{"compound": "ordered WS0.5Se1.5", "space_group": "P21/m, monoclinic", "method": "PET-OMat-S+D3(BJ) (machine-learned potential)", "E − E(Pmn21 ordering) [meV atom⁻¹]": -0.414}